With HSE06+D3(BJ), we obtain for PtS4Se2Te2Ti3 (P1) (lattice fixed to that of Sn3PtS4Se2Te2) (remark: doubtful: this method may have relaxed the cell to another structure than the given one) a calculated band gap of 0.75 eV.

Calculations on BeCd4S5 (I-4m2) with PET-OMAD-S (machine-learned potential) yield a formation energy of -0.67 eV/atom.

With DFT (PBEsol), we obtain for Al4As4CdS (R3m) ((10-10) biaxial strain, ε = -0.5%) an energy relative to the unstrained cell of 0.482 meV/atom and a mean in-plane stress, positive in tension of -0.670 GPa.

Calculations on Sn5Ge4Si3 (P3m1) with GFN1-xTB (tight binding) yield a bulk modulus of 58 GPa.